Computed values

formula & space group & case & measured & theory & remark & result \\
\hline
MnPtNi$_{2}$ & C2/m & - & - & HSE03 & - & calculated band-gap energy 0.00 eV \\
PbTe & P63/mmc & +1.2% biaxial strain in the (11-20) plane & unstrained PbTe (rocksalt, Fm-3m): smallest direct gap 0.32 eV (300 K) & hybrid DFT (HSE06) & - & calculated smallest valence-to-conduction band gap at the same k-point 0.580 eV \\
chalcopyrite ZnSnN$_{2}$ & I$\bar{4}$2d & +1% (001) biaxial strain & - & M06-SX & - & calculated smallest valence-to-conduction band gap at the same k-point 1.567 eV; strain energy 0.945 meV atom⁻¹; ⟨σ$_{∥}$⟩ (tension positive) 1.575 GPa \\
Hf$_{2}$SnSe$_{6}$ & P$\bar{3}$m1 & +0.5% (0001) biaxial strain & - & rVV10 & - & calculated band-gap energy 0.31 eV \\
Mg2CdP2 & P3m1 & - & - & DFT (PBEsol) & without LO-TO splitting & highest optical phonon frequency at Γ 314 cm^-1 \\
In$_{4}$Sn$_{4}$Bi$_{3}$Sb & P$\bar{4}$3m & - & - & DFT (r2SCAN) & doubtful: the cell and its end members may not have kept one structure & E$_{mix}$ (ref. InSnBi and InSnSb, both F$\bar{4}$3m) -0.464 meV atom⁻¹ \\
ordered Cs$_{1.5}$Li$_{1.5}$Sb & R$\bar{3}$m & - & - & SCAN+rVV10 & - & E$_{form}$ -0.58 eV/atom \\
ZrMnPt & P4/nmm & - & - & MS2 & not the ground state & density of states within about 0.2 eV of the Fermi energy 0.775 states/eV per atom; spin polarization P close to the Fermi level -47.60 %; maximum site-projected spin moment 3.996 μB \\
VWSe$_{2}$Te$_{2}$ & P3m1 & - & - & PBEsol+DMFT & - & calculated band-gap energy 0.00 eV \\
ordered Hg$_{0.25}$Zn$_{0.75}$S$_{0.25}$Se$_{0.75}$ & Cm & - & - & DFT (r2SCAN) & - & cell volume per atom 23.4 A^3/atom \\
Zn2HfO4 & Pbam & - & - & DFT (PBEsol) & - & bulk elastic modulus 169 GPa \\
Ba$_{2}$CaPbTe$_{4}$ & P2/m & - & - & DFT (r2SCAN) & - & E$_{form}$ -1.64 eV/atom \\